Simulation summary

Task: estimate the HSE06 hybrid DFT result for a substitutional Ta impurity at the Al site (Ta_Al) in wurtzite AlN (net spin 1 μB at charge +1 and 2 μB at charge 0) (remark: such energies were too low in their lab check).
Answer: vertical transition energy for radiative electron capture, initial charge state +1 0.80 eV, vertical excitation energy from the defect level to the CBM, initial charge state 0 2.34 eV, vertical luminescence energy for valence-band hole capture, initial defect charge 0 3.25 eV and vertical photoionisation energy for hole release from charge state +1 4.79 eV

Q: What does HSE06 hybrid DFT give for an O-site vacancy neighboring an O-site vacancy (V_O–V_O) in ordered Hf0.5Zr0.5O2 (Pc) (on the O site with 2 Hf + 1 Zr neighbours at a mean 2.11 Å and the O site with 2 Hf + 2 Zr neighbours at a mean 2.19 Å, net spin 0 μB at charge +2 and 1 μB at charge +1) (remark: such energies were too low in their lab check)?
A: The vertical transition energy for radiative electron capture, initial charge state +2 is 0.58 eV and the vertical excitation energy from the defect level to the CBM, initial charge state +1 is 2.96 eV.

Task: estimate the DD-r2SCAN result for Co on Si's site in 3C-SiC (F-43m) (net spin 4 μB at charge -1 and 3 μB at charge -2) (remark: the spin is unsure; such values missed their lab check).
Answer: vertical transition energy for radiative electron capture, initial charge state -1 0.23 eV, vertical excitation energy from the defect level to the CBM, initial charge state -2 0.74 eV, vertical luminescence energy for valence-band hole capture, initial defect charge -2 1.86 eV and vertical photoionisation energy for hole release from charge state -1 2.37 eV

Task: estimate the r2SCAN meta-GGA result for a substitutional Mn impurity at the Ti site (Mn_Ti) in rutile TiO2 (P42/mnm) (net spin 3 μB at charge 0 and 4 μB at charge -1) (remark: depends on the cell's size; such energies were too low in their lab check).
Answer: vertical transition energy for radiative electron capture, initial charge state 0 0.11 eV and vertical excitation energy from the defect level to the CBM, initial charge state -1 1.64 eV

Q: What does HSE06 hybrid DFT give for a substitutional N impurity at the O site neighboring an O-site vacancy (N_O–V_O) in monoclinic HfO2 (P21/c) (on the O site with 3 Hf neighbours at a mean 2.08 Å and the O site with 3 Hf neighbours at a mean 2.08 Å, net spin 1 μB at charge +2 and 0 μB at charge +1, in a metastable form at charge +1) (remark: one charge is never the lowest (negative U); such energies were too low in their lab check)?
A: The vertical transition energy for radiative electron capture, initial charge state +2 is 2.65 eV and the vertical excitation energy from the defect level to the CBM, initial charge state +1 is 5.05 eV.

Task: estimate the HISS result for a substitutional Ni impurity at the Zr site (Ni_Zr) in monoclinic ZrO2 (P21/c) (net spin 2 μB at charge +2 and 1 μB at charge +1, in a metastable form at charge +2) (remark: the same atoms are lower as another defect; a lower electronic state was found; such values missed their lab check).
Answer: vertical transition energy for radiative electron capture, initial charge state +2 3.91 eV

Q: What does HSE06 hybrid DFT give for a substitutional Ti impurity at the B site (Ti_B) in cubic BAs (F-43m) (net spin 0 μB at charge +1 and 1 μB at charge 0, in a metastable form at charge 0) (remark: it has rearranged away from the named sites; such energies were too low in their lab check)?
A: The vertical transition energy for radiative electron capture, initial charge state +1 is 0.94 eV, the vertical excitation energy from the defect level to the CBM, initial charge state 0 is 1.26 eV, the vertical luminescence energy for valence-band hole capture, initial defect charge 0 is 0.57 eV and the vertical photoionisation energy for hole release from charge state +1 is 0.88 eV.

Task: estimate the HSE06 hybrid DFT result for a substitutional Fe impurity at the Ga site neighboring a F interstitial defect (Fe_Ga–F_i) in wurtzite GaN (net spin 3 μB at charge +1 and 4 μB at charge 0, in a metastable form at charge 0) (remark: the same atoms are lower as another defect; may be a broken-symmetry spin state; the pair isn't bound at some charges; such energies were too low in their lab check).
Answer: vertical transition energy for radiative electron capture, initial charge state +1 2.11 eV and vertical photoionisation energy for hole release from charge state +1 1.10 eV

Task: estimate the DD-r2SCAN result for a substitutional Cu impurity at the Cd site (Cu_Cd) in zinc-blende CdTe (F-43m) (net spin 1 μB at charge 0 and 0 μB at charge -1) (remark: such values missed their lab check).
Answer: vertical transition energy for radiative electron capture, initial charge state 0 1.27 eV, vertical excitation energy from the defect level to the CBM, initial charge state -1 1.51 eV, vertical luminescence energy for valence-band hole capture, initial defect charge -1 0.29 eV and vertical photoionisation energy for hole release from charge state 0 0.53 eV

Task: estimate the HISS result for a substitutional As impurity at the Si site neighboring a substitutional C impurity at the O site (As_Si–C_O) in α-quartz SiO2 (P3221) (net spin 1 μB at charge 0 and 0 μB at charge -1) (remark: it has rearranged away from the named sites; such values missed their lab check).
Answer: vertical transition energy for radiative electron capture, initial charge state 0 1.64 eV, vertical excitation energy from the defect level to the CBM, initial charge state -1 4.18 eV, vertical luminescence energy for valence-band hole capture, initial defect charge -1 4.79 eV and vertical photoionisation energy for hole release from charge state 0 7.33 eV

Q: What does HSE06 hybrid DFT give for C on Al's site next to a vacancy of O in alpha-Al2O3 (R-3c) (net spin 0 μB at charge +3 and 1 μB at charge +2, in a metastable form at charge +2) (remark: it has rearranged away from the named sites; one charge is never the lowest (negative U); an unsure charge correction; such energies were too low in their lab check)?
A: The vertical transition energy for radiative electron capture, initial charge state +3 is 2.38 eV, the vertical excitation energy from the defect level to the CBM, initial charge state +2 is 5.84 eV, the vertical luminescence energy for valence-band hole capture, initial defect charge +2 is 2.28 eV and the vertical photoionisation energy for hole release from charge state +3 is 5.74 eV.

Task: estimate the HISS result for a substitutional O impurity at the N site neighboring a N-site vacancy (O_N–V_N) in β-Si3N4 (P63/m) (on the N site with 3 Si neighbours at a mean 1.73 Å and the N site with 3 Si neighbours at a mean 1.74 Å, net spin 0 μB at charge 0 and 1 μB at charge -1, in a metastable form at charge 0) (remark: such values missed their lab check).
Answer: vertical transition energy for radiative electron capture, initial charge state 0 1.49 eV, vertical excitation energy from the defect level to the CBM, initial charge state -1 3.87 eV, vertical luminescence energy for valence-band hole capture, initial defect charge -1 2.75 eV and vertical photoionisation energy for hole release from charge state 0 5.14 eV